Computed values

crystal	symmetry	system	theory	remark	result
unpassivated (010)-oriented NiSi (Pnma axes, with b the smallest lattice constant)	-	reaction aniline → NHPh* + H* (by N-H scission), 1.13 nm² cell	optB88-vdW//r2SCAN+rVV10	not checked against measurements; the slab has a lower form	energy change of reaction from isolated reactants to adsorbed products -1.01 eV
amorphous multicomponent oxide with In, Ga and Zn cations in a mole ratio of 1:1:4	-	Ga atom (bonded to 4 O; 3.91 Å from the defect) at interstitial H (charge -1; as a hydroxyl; nearest metals Zn at 2.4 Å, Zn at 2.6 Å, Zn at 2.6 Å, Ga at 2.7 Å and In at 2.7 Å)	r2SCAN	not checked against measurements; a learned potential made the glass; the structure isn't a minimum in HSE06; it may ionize in a larger cell; metals trap two of the electrons, and in HSE06 such forms are almost never as stable as charge +1; without the cell's charged background, about 0.2 eV higher per unit of positive charge; with the core hole its sign may differ	initial-state Ga 1s core-level shift (CLS) from the mean Ga binding energy in the defect-free film 0.10 eV; ΔE_B(Ga 1s, initial state) with respect to the same site in the defect-free cell 0.07 eV
As in place of one Rh atom 5.2 Å below the Rh(110) surface	-	-	rev-vdW-DF2	-	height of As relative to the top atomic plane of the clean surface -5.22 Å; off-center displacement of As 0.01 Å; nearest-neighbor As–Rh distance 2.65 Å; QTAIM charge of As 0.22 e; max. host atom displacement 0.03 Å
cyclo[C(CHCH3)CHCHCHCH] adsorbed on Si-terminated CoSi2(111) precovered with 16.1 Si per nm²	-	1.49 nm² cell	RPBE//rev-vdW-DF2	the same calculation in rev-vdW-DF2 missed its lab check on clean surfaces; the clean surface's cell may differ in width	adsorption energy relative to that on the clean surface (positive = destabilized) -0.52 eV
alpha-quartz SiO2	P3221	Hf on Si's site next to interstitial H, net spin 1 μB at charge 0 and 0 μB at charge -1, in a metastable form at charge 0	r2SCAN	one charge is never the lowest (negative U); such values missed their lab check	Franck–Condon energy E_FC in final charge state 0, from the ground-state geometry of initial charge state -1 1.91 eV; Franck–Condon energy E_FC in final charge state -1, from the ground-state geometry of initial charge state 0 3.02 eV
β-Si₃N₄(0001) with surface group densities of 6.0 nm⁻² for NH₂ and 6.0 nm⁻² for NH	-	etch step (*N)2(*NH)SiH + HF(g) + H2O(g) → (*N)2SiHF···*NH2 + H2O(g) (HF adding across the Si-N back bond (to *NH), with H2O as the proton's relay), 1.50 nm² cell	transition-state theory on RPBE//r2SCAN+rVV10	r2SCAN+rVV10 missed its lab check on barriers; the products lie above the transition state	log₁₀ of the surface reaction rate constant k (s⁻¹) from the adsorbed state at 25 °C -3.3; log₁₀ of the surface reaction rate constant k (s⁻¹) from the adsorbed state at 250 °C 3.2; log₁₀ of the surface reaction rate constant k (s⁻¹) from the adsorbed state at 600 °C 6.7
the gas-phase dissociative ionization e⁻ + Ru(EtCp)Me(CO)2 → RuMe(CO)2 + EtCp⁺ + 2 e⁻	-	-	r2SCAN-D4//ωB97X-D3(BJ)	not checked against measurements; a ground state's spin is unsure	thermodynamic threshold (T = 0 K) 11.80 eV
clean cobalt (0001) surface	-	ordered monolayer of the carboxylic acid C12H24O2 (R-COOH → RCOO* + ½ H2, R = undecyl)	rev-vdW-DF2	this kind of calculation missed its lab check	most favourable monolayer density in terms of energy per molecule (of 3.81, 4.76 and 5.44) 4.76 molecules/nm²